Calculated properties

1. BN (F-43m), Ti on B's site, charge -1, spin 1, about Td symmetry, nucleus: B with 4 N at 1.56 to 1.57 Å, 4.42 Å from the atom with the most spin, mean of 24 alike: DD-PBE0 on HSE06 geometries isotropic ¹¹B hyperfine coupling a 0.25 MHz, axial ¹¹B hyperfine coupling b (A∥ = a + 2b) 0.27 MHz, quadrupole coupling eQVzz/h of ¹¹B -0.09 MHz, net spin on the atom (in its Voronoi cell) 0.001 electrons
2. amorphous In-Ga-O with In:Ga = 1:1, O atom (neighbours Ga at 1.92 Å (which has 5 O), Ga at 2.05 Å (4 O), In at 2.19 Å (6 O), In at 2.21 Å (4 O); 2.43 Å from the defect) at an O vacancy holding one H (charge +1; as H on metal; the missing O was bonded to 1 In and 2 Ga; nearest metals Ga at 1.6 Å, In at 2.1 Å, Ga at 2.1 Å, In at 3.5 Å and Ga at 3.7 Å): r2SCAN ΔSCF (remark: not checked against measurements; a learned potential made the glass; without the cell's charged background, about 0.2 eV higher per unit of positive charge) core-level O 1s binding-energy shift (relative to its element's mean in the defect-free film) 0.40 eV
3. a-SiO2 surface at a coverage of 4.1 OH/nm², loss peak (mostly the Si-O stretch of O bonded to Hf and Si; the lower in wavenumber of 2 such) in the infrared difference spectrum (after less before, reacting groups only, field normal to the surface, 20 cm-1 line width) of the step (O)2HfCl2* + H2O → (O)2HfCl(OH)* + HCl (earlier: HfCl4 binds at O-H and loses Cl as HCl, then the grafted group loses Cl as HCl to another O-H), 1.5 nm² cell: r2SCAN+rVV10 (remark: not checked against measurements; one small patch, and a learned potential made the glass; the product may have lower forms) infrared intensity lost (per cell, as that of one line of the same height) 10 km/mol
4. NZr (Fm-3m, cubic), bound Br–vacancy pair, with the vacancy on the N site,, Br next to 6 Zr and 12 N: r2SCAN (remark: not checked against measurements; the small cell strains the interstitial, raising its energy) binding energy of interstitial Br to the vacancy (positive if they attract, without zero-point energy) 5.89 eV, binding energy of interstitial Br to the vacancy (positive if they attract, with zero-point energy) 5.89 eV
5. zinc-blende ZnSe (F-43m), Sc on Zn's site, charge +1, atom: Se with 3 Zn at 2.50 Å and 1 Sc at 2.56 Å, 2.6 Å from the defect: r2SCAN ΔSCF (remark: such values missed their lab check, which had only other elements) core-level Se 3d binding-energy shift (relative to the perfect crystal) 0.44 eV, initial-state part of the Se 3d shift (relative to the perfect crystal) 0.40 eV, final-state (screening) part of the Se 3d shift (relative to the perfect crystal) 0.04 eV
6. hexagonal GaN, Zn substitutional on Ga adjacent to a F substitutional on N, charge 0, spin 1/2, about C1 symmetry, nucleus: Ga with 4 N at 1.94 to 1.95 Å, 3.15 Å from the atom with the most spin: r2SCAN on HSE06 geometries (remark: this charge is never the stable one) quadrupole coupling eQVzz/h of ⁶⁹Ga 2.36 MHz, net spin on the atom (in its Voronoi cell) 0.010 electrons
7. adsorbate-free Ni(111) surface, ordered monolayer of the phosphonic acid C12H27O3P (R-PO(OH)2 → RPO3H* + ½ H2, R = dodecyl), 3.21 molecules per nm², 1 per cell: r2SCAN+rVV10 on rev-vdW-DF2 geometries (remark: this kind of calculation missed its lab check; such changes were mostly too negative) change in work function on coating -0.91 eV
8. amorphous InGaZnO4 with a low mass density of 5.24 g cm⁻³, O atom (bonded to 1 In, 1 Ga and 1 Zn; 3.09 Å from the defect) at an O vacancy with one H 2.4 Å away (charge -1; as H on metal; the missing O was bonded to 1 Ga and 2 Zn; the metals nearest to the vacant site are Zn at 1.5 Å, Ga at 1.6 Å, Zn at 1.6 Å, Zn at 3.5 Å and Ga at 3.6 Å): r2SCAN (remark: such values missed their lab check; a learned potential made the glass; metals trap two of the electrons, and in HSE06 such forms are almost never as stable as charge +1) quadrupole coupling C_Q of ¹⁷O 5.03 MHz, field-gradient asymmetry η 0.22
9. dissociation of adsorbed CH3OH to adsorbed CH3 and OH on the Mo(110) surface with CH2CHCH2 preadsorbed at a coverage of 2.7 nm⁻², 1.12 nm² cell: RPBE//rev-vdW-DF2 (remark: any barrier to entering the layer is left out; only an estimate, as no saddle converged) energy of the transition state relative to the gas-phase reactant 0.93 eV
10. interstitial O atom in the vicinity of the a-Al2O3/a-InGaZnO4 interface, 0.5 Å into the amorphous InGaZnO4 from interface 2, bonded to 1 O + 1 Zn at charge +2, bonded to 1 Al + 2 In + 1 Zn at charge -2: TASK (remark: one site in one model; a metastable level in HSE06; the glass itself may hold the carrier; not converged with the cell's size; its depth differs with its charge; the same calculation in HSE06 missed its lab check) transition level above valence band of amorphous InGaZnO4 (0/-1) 0.49 eV
11. amorphous Ga-Zn-O with Ga:Zn = 5:1, O atom (bonded to 3 Ga; 3.75 Å from the defect) at interstitial H (charge -1; as H on metal; nearest metals Zn at 1.7 Å, Ga at 1.7 Å, Zn at 2.8 Å, Ga at 3.1 Å and Ga at 3.1 Å): r2SCAN (remark: such values missed their lab check; a learned potential made the glass; usually not the lowest form at this charge; the sign means little, as η is near 1) quadrupole coupling C_Q of ¹⁷O 5.39 MHz, field-gradient asymmetry η 0.92
12. N2OSi2 (Cmc21, orthorhombic), O-on-N antisite adjacent to an Al substitutional on Si, charge 0, atom: O with 2 Si at 1.72 to 1.73 Å and 1 Al at 1.88 Å, part of the defect: r2SCAN ΔSCF (remark: such values missed their lab check) core-level O 1s binding-energy shift (relative to the perfect crystal) 1.73 eV, initial-state part of the O 1s shift (relative to the perfect crystal) 1.77 eV, final-state (screening) part of the O 1s shift (relative to the perfect crystal) -0.04 eV
13. ferroelectric orthorhombic HfO2, F substitutional on O adjacent to a F substitutional on O, charge +1, spin 1/2, on the O site with 3 Hf at a mean 2.10 Å and the O site with 3 Hf at a mean 2.10 Å, about C1 symmetry, nucleus: Hf with 7 O at 2.07 to 2.25 Å, 3.18 Å from the atom with the most spin: r2SCAN on HSE06 geometries (remark: hardly checked against measurements for such a metal; this charge is never the stable one; the electron may be partly the host's own; the orbital term is left out, and may be large; the isotropic part lacks core polarization) isotropic ¹⁷⁷Hf hyperfine coupling a -13.1 MHz, axial ¹⁷⁷Hf hyperfine coupling b (A∥ = a + 2b) 7.12 MHz
14. ZrSiO4 (I41/amd), vacancy of O next to interstitial H, charge +1, Cs symmetry, local vibrational mode: the highest of 2, mainly a stretch of Si-H: r2SCAN (remark: the H fills the vacancy; rough, as the stretch pulls hard on its neighbours) isotope shift of the harmonic wavenumber (D in place of the defect's H) -578.3 cm-1, harmonic H/D wavenumber ratio (D in place of the defect's H) 1.397
15. tetragonal rutile O2Sn, Mo substitutional on Sn, charge +1, spin 1/2, about D2h symmetry, nucleus: O with 3 Sn at 2.06 Å, 3.61 Å from the atom with the most spin, mean of 4 alike: r2SCAN on HSE06 geometries (remark: in a test radical the isotropic part was over 25% off the all-electron value) isotropic ¹⁷O hyperfine coupling a -0.84 MHz, axial ¹⁷O hyperfine coupling b (A∥ = a + 2b) 0.21 MHz
16. aqueous Ti–N bond cleavage by H2O2 (O–O bond intact) in the TiF3-NH2 cluster model of an oxidized titanium nitride surface, 3 further explicit waters, etchant at 1 mol/L, a path on which the metal first binds the new group: ωB97M-V/SMD//B3LYP-D4 (remark: this method missed its lab check; the change with temperature is unreliable; the metal has fewer neighbors than in many solids, so may react far more easily than its film; the metal may hold too few waters; ωB97M-V's barriers on metals are below measured ones) Gibbs energy barrier at 80 °C (largest rise from the reactants or any minimum reached first) 44.8 kJ/mol, log10 of the Eyring rate per bond in s⁻¹ (80 °C, 1 mol/L of etchant) 6.2